Task: estimate the r2SCAN result for tetragonal BaAu₂O₄ in No. 88.
Answer: sum of the 0 K compliance matrix elements S11 and S12 7.55 1/TPa, elastic compliance constant s13 at T = 0 K -2.72 1/TPa and elastic compliance constant s33 at T = 0 K 6.22 1/TPa

Task: estimate the r²SCAN + spin-orbit coupling result for holes in K2NiF4-type Ba₂SnO₄.
Answer: thermopower at room temperature for a doping level of 1e+18 cm⁻³ 726 μV K⁻¹, thermopower at room temperature for a doping level of 1e+19 cm⁻³ 528 μV K⁻¹, thermopower at room temperature for a doping level of 1e+20 cm⁻³ 332 μV K⁻¹ and thermopower at room temperature for a doping level of 1e+21 cm⁻³ 152 μV K⁻¹